Simulation summary

crystal & space group & system & method & Voronoi spin population of the atom [electrons] & s-projected spin magnetization within the atom's PAW sphere [electrons] & site-projected net spin of p character (PAW sphere) [electrons] & integrated d spin density inside the atomic PAW sphere [electrons] \\
\hline
diamond cubic Si & Fd-3m & In on Si's site next to interstitial O, charge 0, spin 1/2, about Cs symmetry, nucleus: Si with 4 Si at 2.35 to 2.36 Å, 5.82 Å from the atom with the most spin & HSE06 hybrid DFT & 0.045 & 0.002 & 0.014 & 0.003 \\